A two-dimensional (2D) nanosheet of copper chloride CuCl2 (uniaxially strained in-plane by +2.4%, normal to a shortest lattice vector, remaining dimensions unchanged) was studied in GGA-PBEsol, where its net magnetic moment μ equals 0.32 μ_B/atom.